[r2SCAN+rVV10//rev-vdW-DF2] reaction Ru(chd)(CO)* → Ru(CO)* + chd* on Ru(10-15), chd: 1,3-cyclohexadiene (remark: this method puts whole depositions too far uphill): reaction energy with each species adsorbed separately = -0.26 eV
[optB88-vdW//r2SCAN+rVV10] 0.50 ML O/Mo(110) in the (2×1) phase (3-fold hollow sites), reaction Ru(dmbd)(CO)3 → Ru(dmbd)(CO)2* + CO* (Ru(dmbd)(CO)3 = tricarbonyl(2,3-dimethylbutadiene)ruthenium), 1.12 nm² cell (remark: not checked against measurements; the product is barely a minimum): reaction energy to the adsorbed products, relative to the separated reactants = -1.72 eV
[HSE06-D3(BJ)//r2SCAN+rVV10] amorphous SiO₂ surface bearing 4.1 OH groups per nm², reaction O-H* + (O)2GaEt* → (O)3Ga* + C2H6 (later ligand exchange; following O-H* + GaEt3 → O-GaEt2* + C2H6 and then O-H* + O-GaEt2* → (O)2GaEt* + C2H6; the grafted Ga is bonded to two O of the surface), 1.45 nm² cell (remark: not checked against measurements; may be largely strain; one patch of a glass that a learned potential made): energy of reaction to the separated products = 1.12 eV, pre-desorption reaction energy (to adsorbed products) = 0.76 eV, desorption energy E_des (gaseous product) = 0.36 eV